{"formula": "diffusion of the interstitial O along the Σ5 (310)[001] symmetric tilt grain boundary in fluorite NiSi2", "xc": "DFT (r2SCAN)", "remark": "not checked against measurements", "energy of the defect at the boundary minus that of the same defect in bulk NiSi2 [eV]": -1.72}